1. hexagonal ScNi6P4 (scandium nickel phosphide) in P-6m2, neutral phosphorus monovacancy (V_P) (6-fold site), 33-atom cell, from the pure elements: optB88-vdW (remark: doubtful: it includes the strain energy of another functional's geometry) defect formation energy 1.26 eV
2. HgGePAs in Cc: MACE-MPA-0 (machine-learned potential) Voigt–Reuss–Hill shear modulus 17.59 GPa, VRH Young's modulus 47.77 GPa, highest Γ-point phonon frequency of the simulation cell 307.4 cm⁻¹, Poisson's ratio (Voigt–Reuss–Hill average) 0.358, polycrystalline longitudinal sound velocity 3.511 km/s, vt (polycrystal) 1.653 km/s